crystal, space group, case, theory, remark, result
*CH3C(C)CH → *CH2C(C)CH + *H over Ru(10-15), -, -, harmonic transition-state theory on rev-vdW-DF2, this method missed its lab check on barriers, "log10(k1/s⁻¹), forward step, T = 200 °C 5.4; log10(k1/s⁻¹), forward step, T = 300 °C 6.6; log10(k1/s⁻¹), forward step, T = 400 °C 7.5; 300 °C reverse rate constant per site at unit coverages, log10(k/s⁻¹) 8.2"
"substrate-free HfO2 film 3 cation layers thick, cut parallel to the (100) plane of the monoclinic P21/c crystal", -, clean surface, r²SCAN+rVV10, not checked against measurements; it may have no barrier to the lower form; only metastable, "average Bader charge on the cations of cation plane 1, counting from the surface of higher vacuum energy 2.58 e; average Bader charge on the cations of cation plane 2, counting from the surface of higher vacuum energy 2.64 e; average Bader charge on the cations of cation plane 3, counting from the surface of higher vacuum energy 2.58 e"
3R-molybdenum(IV) sulfide, "R3m, rhombohedral", Cl interstitial defect (Cl(i)), DD-RSH-CAM, a lower state may be missing; this method missed its lab check, highest thermodynamically stable charge state 1 e; lowest stable defect charge state -1 e
wurtzite AlN co-doped with Zn (25% of cation sites) and Ge (25% of cation sites), -, "zero pressure, one Al24Zn12Ge12N48 SQS", r²SCAN+rVV10, this method missed its lab check, electromechanical coupling coefficient k_t² 2.6 %
HCN adsorbate on the N/Ti-terminated TiN(100) facet, -, -, detailed balance with unit sticking on r²SCAN+rVV10//rev-vdW-DF2, the same calculation in rev-vdW-DF2 missed its lab check on binding energies, log₁₀ of the desorption rate coefficient in s⁻¹ at 200 °C 7.3; log₁₀ of the desorption rate coefficient in s⁻¹ at 300 °C 8.9; log₁₀ of the desorption rate coefficient in s⁻¹ at 400 °C 10.0
CaRh3B2, "P6/mmm, hexagonal", r2SCAN-optimized geometry, r²SCAN + Boltzmann transport with a constant mean free path, "this method missed its lab check; the bands' parts of the mean Hall coefficient nearly cancel, so unequal scattering could change even its sign", apparent carrier concentration from the magnitude of the mean Hall coefficient at 295 K 29.5 ×10²² cm⁻³; ratio of Hall mobility to mean free path (in nm) at 295 K 0.0926 cm2/V·s
gas-phase ion-pair formation e⁻ + Nb(NtBu)(OH) → Nb(NtBu)⁺ + OH⁻ + e⁻, -, -, r²SCAN-D4//ωB97X-D3(BJ), not checked against measurements; a ground state's spin is unsure, thermochemical reaction threshold ΔE(0 K) 9.60 eV
Cl on O's site in amorphous InGaZnO4, -, "at an O site originally bonded to Ga at 1.83 Å, In at 2.11 Å, In at 2.18 Å, In at 2.27 Å", DD-PBE0, "a learned potential made the glass; not checked against measurements; one site in one model; the ion has left its site, so it's more like an interstitial near a neutral vacancy; includes a lasting rearrangement of the glass; a lower form of another sort isn't counted", (+/−) charge transition level below the CBM 0.65 eV
zircon (ZrSiO4), -, "complex formed by a Zr monovacancy and an O monovacancy (V(Zr)–V(O)), charge -2, atom: Zr with 7 O at 1.98 to 2.44 Å, 2.3 Å from the defect", r2SCAN, -, ground-state partial charge on zirconium from Bader analysis 2.73 e; Zr Bader charge variation ΔQ with respect to the perfect lattice -0.02 e
H adatoms on the mixed Ru–Si-terminated (110) surface of CsCl-type RuSi, -, simulation cell of 0.97 nm² in the surface plane, rev-vdW-DF2, -, work function for an areal density of 14.4 adsorbates per nm² 4.91 eV; Bader net charge per adsorbed species (mean) at 14.4/nm² -0.15 e; work function for an areal density of 16.5 adsorbates per nm² 4.62 eV; Bader net charge per adsorbed species (mean) at 16.5/nm² -0.15 e
TiB2, P6/mmm, "Ti migration by the vacancy mechanism, self-diffusion, rich limits set by the pure elements or spontaneous vacancies, ignoring other compounds", RPBE on r²SCAN geometries, the same calculation in r2SCAN missed its lab check; may not be converged with the cell's size; diffusion in real samples may be far faster, diffusion activation energy at the equilibrium vacancy concentration under Ti-rich conditions 10.71 eV; diffusion activation energy at the equilibrium vacancy concentration under B-rich conditions 7.60 eV
4H-SiC, P63mc, "Ag on Si's site, on the hexagonal site of Si, net spin 2 μB at charge -1 and 1 μB at charge -2", HSE06, the spin is unsure; such energies were too low in their lab check, "Eem for electron capture at q = -1 (vertical, if radiative) 0.86 eV; vertical defect-to-conduction-band transition energy, initial charge -2 1.39 eV; vertical emission energy for radiative capture of a hole by the defect in charge state -2 1.75 eV; vertical optical transition energy for hole ionization at q = -1 2.28 eV"